First-principles data

Formula	Symmetry	System	Theory	Remark	Bader effective charge Q [e]	Minimum N-Ta distance [Å]	Magnetic moment on the atom [Bohr magnetons]
TaN	P-6m2	(11-20) surface, WC-type structure, 16.1 Å slab, with a stepped cut in a cell of 2.88 × 10.17 Å, on one of the slab's two faces, for the N atom 0.28 Å below the outermost atom	r2SCAN	r2SCAN probably overstates the clean faces' magnetism	-1.72	2.138	0.00